Calculated properties

With DFT (r2SCAN), we obtain for Pd<sub>4</sub>GaSn<sub>2</sub> (space group P1) a states at the Fermi level per eV per atom of its element (Pd 4d) of 0.18, a states at the Fermi level per eV per atom of its element (Ga 4s) of 0.076, a states at the Fermi level per eV per atom of its element (Ga 4p) of 0.23, a states at the Fermi level per eV per atom of its element (Sn 5s) of 0.077 and a states at the Fermi level per eV per atom of its element (Sn 5p) of 0.33.
Calculations on MgTa<sub>5</sub>C<sub>6</sub> (space group C2/m) with DFT (r2SCAN) yield an elastic constant (C11) of 591 GPa, an elastic constant (C12) of 145 GPa, an elastic constant (C13) of 164 GPa, an elastic constant (C22) of 595 GPa, an elastic constant (C23) of 168 GPa and an elastic constant (C33) of 564 GPa.
With DFT (r2SCAN), we obtain for LiScPdIn (space group F-43m) an electrons per atom (filled shells, In 5p) of 2.9 and a band centre from the Fermi level (filled shells, In 5p) of -1.97 eV.
With r²SCAN+U+rVV10, we obtain for Rb3PbMn2Br9 (space group P-3m1) a volume of 33 Å³ per atom.
Calculations on Ca<sub>6</sub>Ag<sub>16</sub>P (space group Im-3m) with DFT (r2SCAN) yield an interband ε2 (0.5 eV) of 91, an interband ε2 (0.75 eV) of 50, an interband ε2 (1 eV) of 39, an interband ε2 (1.25 eV) of 32, an interband ε2 (1.5 eV) of 21 and an interband ε2 (2 eV) of 9.2.
With r²SCAN+rVV10, we obtain for Tl2BaThI8 (space group P2/m) an energy above hull of 94 meV/atom, a cohesive energy of 3.35 eV/atom, a density of 5.06 g/cm³ and a formation energy with spin-orbit coupling of -1.234 eV/atom.
With DFT (r2SCAN), we obtain for Na3NpO4(OH)2·2H2O (space group P21/c) a hole mass (along b) of 4.3 m_e, a hole mass (at 11° from the normal to the ab plane) of 5.0 m_e and a hole mass (at 11° from a) of 11 m_e.
With DFT (r2SCAN), we obtain for Sc<sub>3</sub>BS<sub>6</sub> (space group Cmc2<sub>1</sub>) an electron mass (along a) of 0.45 m_e, an electron mass (along b) of 2.0 m_e and an electron mass (along c) of 3.6 m_e.
Calculations on Ni<sub>7</sub>Sn<sub>2</sub>GeAs<sub>2</sub> (space group I4/mmm) with DFT (r2SCAN) yield an electrons per atom (filled shells, Ge 4s) of 1.5, a band centre from the Fermi level (filled shells, Ge 4s) of -10.05 eV, an electrons per atom (filled shells, Ge 4p) of 3.1, a band centre from the Fermi level (filled shells, Ge 4p) of -4.95 eV, an electrons per atom (filled shells, As 4s) of 1.7 and a band centre from the Fermi level (filled shells, As 4s) of -11.56 eV.
With DFT (r2SCAN), we obtain for Ba3Al2(PO4)4 (space group P-1) an electrons per atom (filled shells, O 2p) of 5.1 and a band centre from the valence band top (filled shells, O 2p) of -2.64 eV.
Calculations on ZrNi<sub>4</sub>Al<sub>3</sub> (space group R-3m) with DFT (r2SCAN) yield a width of hyperbolic range of 0.00 eV and a mean interband ε2 from 800 to 2500 nm of 38.
With r²SCAN+rVV10, we obtain for CsEuTaS<sub>4</sub> (space group P2<sub>1</sub>/m) an other spins edge below the valence band top of 2.19 eV and an other spins edge above the conduction band bottom of 0.05 eV.
Calculations on Ca<sub>5</sub>RhAu<sub>4</sub> (space group P4/mmm) with DFT (r2SCAN) yield a width of hyperbolic range of 0.00 eV and a mean interband ε2 from 800 to 2500 nm of 19.
With r²SCAN+rVV10, we obtain for ordered CsSr<sub>0.5</sub>Ca<sub>0.5</sub>Bi (space group P-4m2) a mean Bader charge (Cs) of 0.68 e, a mean Bader charge (Sr) of 1.32 e, a mean Bader charge (Ca) of 1.36 e and a mean Bader charge (Bi) of -2.02 e.
Calculations on Zr2N2Se (space group P-3m1) with DFT (r2SCAN) yield an electrons per atom (filled shells, Zr 4d) of 2.1, a band centre from the valence band top (filled shells, Zr 4d) of -3.74 eV, an electrons per atom (filled shells, N 2p) of 4.1, a band centre from the valence band top (filled shells, N 2p) of -3.37 eV, an electrons per atom (filled shells, Se 4p) of 4.7 and a band centre from the valence band top (filled shells, Se 4p) of -2.70 eV.
With DFT (r2SCAN), we obtain for Ba3Sr9Al4O16F4 (space group P422) a mean electron mass of 0.72 electron masses.
With DFT (r2SCAN), we obtain for RbNaTlF3 (space group P21/m) a computed least direct gap of 3.37 eV and a computed band gap with spin-orbit coupling of 3.19 eV.
Calculations on SrCuAgSi<sub>2</sub> (space group I-4m2) with DFT (r2SCAN) yield a unscreened plasma energy of free electrons of 5.52 eV, a least unscreened plasma energy over polarisations of 5.18 eV, a lowest plasmon of 14.15 eV, a sunlight absorbed by an opaque piece of 46 %, a daylight through a 10 nm film of 43 % and a width of hyperbolic range of 0.00 eV.
Calculations on LaPd<sub>2</sub>ZnGa (space group I-4m2) with DFT (r2SCAN) yield a unscreened plasma energy of free electrons of 5.46 eV, a least unscreened plasma energy over polarisations of 3.85 eV, a lowest plasmon of 12.33 eV, a plasmonic quality −ε1/ε2 at 633 nm of 0.82, a sunlight absorbed by an opaque piece of 33 % and a daylight through a 10 nm film of 38 %.
Calculations on CuMnTiS<sub>4</sub> (space group Imma) with DFT (r2SCAN) yield an electrons per atom (filled shells, Cu 3d) of 9.6, a band centre from the Fermi level (filled shells, Cu 3d) of -2.49 eV, an electrons per atom (filled shells, Mn 3d) of 5.3, a band centre from the Fermi level (filled shells, Mn 3d) of -3.59 eV, an electrons per atom (filled shells, Ti 3d) of 2.6 and a band centre from the Fermi level (filled shells, Ti 3d) of -3.38 eV.
With r²SCAN shifted to the HSE06 gap, we obtain for Mg2RhO2(BO3) (space group Pbam) a refractive index at long wavelengths of 1.97, an electronic permittivity of 3.87, a refractive index at 589 nm of 2.02, a birefringence at long wavelengths of 0.124, a birefringence at 589 nm of 0.156 and a Abbe number of 25.
Calculations on NiPdSi (space group P-62m) with DFT (r2SCAN) yield a mean Bader charge (Ni) of -0.22 e, a mean Bader charge (Pd) of -0.37 e and a mean Bader charge (Si) of 0.59 e.
With DFT (r2SCAN), we obtain for ZrNiIrAl (space group F-43m) an electrons per atom (filled shells, Al 3p) of 2.4 and a band centre from the valence band top (filled shells, Al 3p) of -3.65 eV.
With DFT (r2SCAN), we obtain for RaAl<sub>2</sub>Si<sub>2</sub>O<sub>8</sub> (space group P-3) an electron density of states mass of 0.47 m_e, an effective density of conduction states at 300 K of 8.2e+18 per cm³, a distance to the next conduction band of 2.09 eV, a hole mass of 5.8 m_e, a hole density of states mass of 15 m_e and an effective density of valence states at 300 K of 1.4e+21 per cm³.